MoS₂, tantalum substituting for molybdenum (Ta(Mo)) in a sheet, 1/12 substitution by WC (remark: doubtful) -> net magnetic moment of the simulation cell (spin only) 0.161 μB, largest atomic spin magnetic moment 0.013 μB
GaAl5N6 in Cm, neutral Al vacancy (site 4 of 5), 36-atom cell by TPSS -> net magnetic moment of the simulation cell (spin only) 3 μB, largest atomic spin magnetic moment 0.443 μB
TiSiO4 in F-43m, neutral Si vacancy, 24-atom cell by DFT (PBEsol) -> net magnetic moment of the simulation cell (spin only) 4 μB, largest atomic spin magnetic moment 0.710 μB
Sc₂GaN₃ in P3̄m1, cadmium substituting for gallium (Cd(Ga)), 1/4 substitution by DFT (PBEsol) (remark: doubtful) -> net magnetic moment of the simulation cell (spin only) 0.289 μB, largest atomic spin magnetic moment 0.027 μB
CuAu-ordered GaAlAs₂ in P4̄m2, neutral gallium vacancy (V(Ga)), 32-atom simulation cell by DFT-LDA (remark: doubtful: the moment doesn't fit the electron count, so bands are partly filled on this k-mesh) -> net magnetic moment of the simulation cell (spin only) 1.694 μB, largest atomic spin magnetic moment 0.259 μB
ZrO₂ in Ccce, neutral zirconium vacancy (V(Zr)), biaxially strained by +2% in the (110) plane, cell of 24 atoms by DFT (PBEsol) -> net magnetic moment of the simulation cell (spin only) 4.001 μB, largest atomic spin magnetic moment 0.507 μB
Sr₃VRuO₇ in I4mm, neutral interstitial vanadium, 24-atom simulation cell by HSEsol -> net magnetic moment of the simulation cell (spin only) 5 μB, largest atomic spin magnetic moment 1.498 μB
Li₂PdO₂ in Immm, nitrogen substituting for oxygen (N(O)), 1/18 substitution by DFT (PBEsol) -> net magnetic moment of the simulation cell (spin only) 1 μB, largest atomic spin magnetic moment 0.340 μB